Simulation summary

A pair made of magnesium-site aluminum and an interstitial hydrogen atom (Al_Mg–H_i) in magnesium monoxide (charge +1, spin 1/2, about Cs symmetry, nucleus: Mg with 1 H at 1.91 Å and 6 O at 2.08 to 2.18 Å, 1.91 Å from the atom with the most spin) was studied in r2SCAN on HSE06 geometries (remark: this charge is never the stable one), where its CQ(²⁵Mg) equals -0.82 MHz and its Voronoi spin population of the atom equals -0.003 electrons.
Within r2SCAN+rVV10, ferroelectric orthorhombic (Pca2_1) Hf0.5Zr0.5O2(111) sandwiched between short-circuited Ir(111) electrodes (6 cation planes thick, ordered alloy, fcc Ir strained to fit the film, abrupt single-domain model, polarization counted from cubic fluorite, with 1/2 O removed for each outermost cation at its top interface, polarized toward the top interface, planes counted from the interface that the polarization points away from) (remark: not checked against measurements) is found to have an out-of-plane polar off-centering of cations relative to anions in cation plane 1 of 0.12 Å, an out-of-plane polar off-centering of cations relative to anions in cation plane 2 of 0.17 Å, an out-of-plane polar off-centering of cations relative to anions in cation plane 3 of 0.16 Å, an out-of-plane polar off-centering of cations relative to anions in cation plane 4 of 0.16 Å and an out-of-plane polar off-centering of cations relative to anions in cation plane 5 of 0.17 Å.
Within r²SCAN, an H atom (of a hydroxyl; nearest O at 0.975 and 2.20 Å; its O has Zn at 1.94 Å (which has 4 O), Zn at 2.02 Å (4 O), Zn at 2.12 Å (4 O)) at an O vacancy holding two H (charge +2; as one H on metal and a hydroxyl; the missing O was bonded to 1 Ga and 3 Zn; nearest metals Ga at 1.7 Å, Zn at 2.1 Å, Zn at 2.1 Å, Zn at 2.3 Å and Zn at 3.4 Å) in non-crystalline Ga-Zn oxide of metal composition Ga:Zn = 1:5 (remark: such values missed their lab check, which had only other elements; a learned potential made the glass) is found to have a nuclear quadrupole coupling constant C_Q of ²H of 0.269 MHz and a ηQ of 0.04.
Within PBEsol (partly with r2SCAN force constants) + T-matrix and Boltzmann transport, an interstitial iron atom (Fe_i) in indium mononitride (charge state +2, 4 unpaired electrons, free-carrier scattering neglected, directionally averaged) (remark: the same calculation in r2SCAN missed its lab check on dopants that give free carriers; the defect's scattering is probably a little low; leaves out scattering by the defect's spin or reorientation; the host's gap nearly or wholly closes in this functional) is found to have a defect concentration nd that lowers κL by 10% at room temperature of 4.5e+18 cm⁻³ and a defect concentration nd that lowers κL by 50% at room temperature of 7.5e+19 cm⁻³.
A pair made of oxygen-site fluorine and indium-site zinc (FO–ZnIn) in bixbyite diindium trioxide (charge +1, spin 1/2, on the In site with 6 O at a mean 2.19 Å, about C1 symmetry, nucleus: In with 6 O at 2.12 to 2.38 Å, 2.38 Å from the atom with the most spin) was studied in HSE (remark: the isotropic part lacks core polarization), where its isotropic hyperfine coupling constant a_iso for ¹¹⁵In equals -162 MHz and its axial hyperfine parameter b for indium-115 (with A∥ = a + 2b) equals 1.98 MHz.
Mn diffusion along the Σ17 (410)[001] symmetric tilt grain boundary in fcc Cu was studied in RPBE (remark: the same calculation in r2SCAN missed its lab check), where its excess energy of Mn on a substitutional site over the most favorable Mn configuration there equals 0.00 eV, its energy of substitutional Mn paired with an Cu-site vacancy, relative to the lowest-energy Mn state there equals 0.34 eV and its interstitial or interstitialcy Mn defect energy, with the most stable Mn state there as zero equals 0.29 eV.
A freestanding 1.32-nm-diameter nanowire oriented along the [001] direction of zirconium disilicide in Cmcm, #63 (Zr10Si20 per period, 30 atoms in total) was studied in r²SCAN, where its proportion of bulk bonds up to 3.27 Å long missing from the unrelaxed as-cut structure equals 18 % and its ratio of undercoordinated to total atoms Nuc/N_tot for the ideal bulk truncation equals 67 %.
Within r2SCAN on HSE06 geometries, substitutional antimony (SbC) in cubic diamond (carbon) (charge 0, spin 1/2, about C3v symmetry, nucleus: C with 4 C at 1.53 to 1.57 Å, 2.97 Å from the atom with the most spin, mean of 3 alike) (remark: the cell is far too small for this state; in a test radical the isotropic part was over 25% off the all-electron value) is found to have an isotropic ¹³C hyperfine coupling constant of 34.7 MHz and a dipolar ¹³C hyperfine coupling constant T (A∥ = a_iso + 2T) of 0.93 MHz.
Within r2SCAN+rVV10, the band of the skeletal bend at Ti bonded to six O (mixed with the symmetric Hf-O stretch of O bonded to Hf and two Ti; one mode per cell) at the reacting site after the step HfCl4 → HfCl3* + Cl* on pristine rutile TiO2(110) surface (1.1 nm² supercell) (remark: not checked against measurements; the product may have lower forms) is found to have an IR intensity per cell from the dynamic dipole normal to the surface of 110 km/mol.
A pair made of carbon-site chlorine and silicon-site vanadium in 4H-carborundum (on the quasi-cubic site of C and the quasi-cubic site of Si, net spin 2 μB at charge +2 and 3 μB at charge +1) was studied in r²SCAN (remark: the spin is unsure; such values missed their lab check), where its luminescence band width at 0 K for capture of a hole by the defect with charge +1 equals 0.46 eV.
The reaction W(CO)6 → W(CO)5* + CO* (dissociative adsorption) on bare Rh(111) (0.99 nm² cell) was studied in RPBE//r2SCAN+rVV10 (remark: not checked against measurements; its electronic state is in doubt; r2SCAN+rVV10's magnetism here may be an artefact), where its binding energy before reaction (negative if bound) equals -0.17 eV and its energy change on going from the separated reactants to the product equals -1.29 eV.
Within CCSD(T)//ωB97X-D3(BJ), the gas-phase dissociation SnCl3(SMe) → SnCl3 + SMe (remark: not checked against measurements) is found to have a bond dissociation energy at 0 K of 2.81 eV.